Calculations on Au4BrClK2Rb4 (Imm2, #44) with hybrid DFT (HSE06) (remark: doubtful: it includes the strain energy of another functional's geometry) yield a ΔE_mix vs. I4/mmm Rb6Au4BrCl and I4/mmm K6Au4BrCl of 2.251 meV per atom.
With PBEsol+D3, we obtain for Au4BrClK4Rb2 (I-4m2, #119) a ΔE_mix vs. I4/mmm Rb6Au4BrCl and I4/mmm K6Au4BrCl of 1.181 meV per atom.